r2SCAN predicts that the Hf2Nb2C3 (001) surface in C2/m (10.7 Å thick layer) has an average nearest-neighbor distance of 2.155 Å, a film thickness measured between the outermost atomic centers of 8.942 Å and a shortest nearest-neighbor distance of 2.033 Å.
r2SCAN gives the CuZrP2 (100) surface in P4/nmm (3.6 Å thick layer) an average nearest-neighbor distance of 2.362 Å, a film thickness measured between the outermost atomic centers of 2.346 Å and a shortest nearest-neighbor distance of 2.282 Å.